Task: estimate the r²SCAN+rVV10 result for CF₂ adsorbed on a fluorinated hexagonal La₂O₃(0001) surface carrying 15.0 F atoms per nm² (coverage 0.83 per nm², intact) (remark: one of several forms of this termination; the surface is metastable, as it has a lower form).
Answer: shortest bond from adsorbate C to surface La 2.89 Å and largest Δd(C-F) on adsorption -0.015 Å